DFT results

TaV2MoS6 (#146), at a pressure of 5 GPa by PBEsol+DMFT => largest long-lived d-shell local moment in the paramagnetic state 1.076 Bohr magnetons, largest instantaneous d-shell magnetic moment 2.116 Bohr magnetons, quasi-particle mass in units of the bare band mass 2.041
MnGa2Se4 (I-4), -2.4% biaxial strain in the (001) plane by PBEsol+DMFT => largest long-lived d-shell local moment in the paramagnetic state 4.796 Bohr magnetons, largest instantaneous d-shell magnetic moment 4.818 Bohr magnetons
ZrRu4Al3 (#123) by PBEsol+DMFT => largest long-lived d-shell local moment in the paramagnetic state 0.136 Bohr magnetons, largest instantaneous d-shell magnetic moment 1.427 Bohr magnetons, quasi-particle mass in units of the bare band mass 1.177
HfMnAu4 (#123), at a pressure of 8 GPa by PBEsol+DMFT => largest long-lived d-shell local moment in the paramagnetic state 3.828 Bohr magnetons, largest instantaneous d-shell magnetic moment 3.924 Bohr magnetons
TiAgZnAl (#216) by PBEsol+DMFT => largest long-lived d-shell local moment in the paramagnetic state 0.375 Bohr magnetons, largest instantaneous d-shell magnetic moment 1.747 Bohr magnetons, quasi-particle mass in units of the bare band mass 1.303
TaTiMoS6 (#156) by PBEsol+DMFT => largest long-lived d-shell local moment in the paramagnetic state 0.041 Bohr magnetons, largest instantaneous d-shell magnetic moment 1.744 Bohr magnetons, quasi-particle mass in units of the bare band mass 1.010
FeAs2O (#26), ε = -3.6% along [100], all other strain components zero by PBEsol+DMFT => largest long-lived d-shell local moment in the paramagnetic state 3.744 Bohr magnetons, largest instantaneous d-shell magnetic moment 3.789 Bohr magnetons
C54 titanium digermanide, -2% (100) biaxial strain by PBEsol+DMFT => largest long-lived d-shell local moment in the paramagnetic state 0.082 Bohr magnetons, largest instantaneous d-shell magnetic moment 1.637 Bohr magnetons, quasi-particle mass in units of the bare band mass 1.109